Al3Co2Pd (P4/mmm), (110) face, 7.9 Å thick film / HSE12s (remark: doubtful: the cells may be in different spin or electronic states, so their differences needn't come from the stated change) / total magnetic moment per atom: 0.57 μB per atom
Ni6In2N (Fm-3m), (111) surface, 8.7 Å film / N12 (remark: doubtful: it includes the strain energy of another functional's geometry) / surface energy: 1.42 J/m2
La3Rh2In2Ga (Amm2) / HSE06 / vL (polycrystal): 3.462 km s⁻¹ / aggregate shear-wave velocity VS: 1.741 km s⁻¹ / Debye temperature derived from elastic moduli: 198.8 K
Pd2TiZr (P4/mmm), (110) face, 6.5 Å thick film / r2SCAN / avg. NN distance rNN: 2.670 Å / slab thickness between the outermost nuclei: 4.563 Å / minimum atomic pair distance r_min: 2.528 Å
Zr4S2Se5Te (P3m1), Cl substituting for Te, 1 in 4 / r2SCAN+D3(BJ) / unit-cell parameter a: 3.763 Å / cell length c: 24.69 Å / average nearest-neighbor distance at the 3-coordinate dopant site: 2.670 Å / volumetric strain based on volume per atom: -0.812 %
NiPtSb4 (P2/m), neutral nickel vacancy, vs. pure elements, 24 atoms/cell / MS-B86bl (remark: doubtful: it includes the strain energy of another functional's geometry) / defect formation energy: 2.00 eV
Al2GaN3 (I-4m2), (100) face, 4.7 Å thick film / TM (remark: doubtful: it includes the strain energy of another functional's geometry) / surface energy: 2.47 J/m2
BS3Tl3 (P21/m), bromine on the sulfur site (site 2 of 2), substituted fraction x = 1/12 / HSE06 (remark: doubtful: it includes the strain energy of another functional's geometry) / energy of substitution: 1.04 eV
NbTe4 (P4/mcc), (100) face, 19.5 Å thick film / HSE06 / E_vac − EF: 4.90 eV
Ba2Cu3O5 (Immm), (010) surface, 3.9 Å film / HSE06 (remark: doubtful) / E_vac − EF: 2.60 eV
monoclinic BaBiO3 (C2/m), arsenic on the bismuth site (site 1 of 2), 12.5% As substitution / PBEsol0 / calculated largest eigenvalue gap in the neighborhood of the Fermi level: 1.696 eV / calculated gap between the highest occupied and lowest unoccupied levels: 1.696 eV
AsHfMo (P31m), gallium on the arsenic site (9-fold site), substituted fraction x = 1/9 / HSE06 / electronic density of states near the Fermi level (within about 0.4 eV): 0.428 states/eV per atom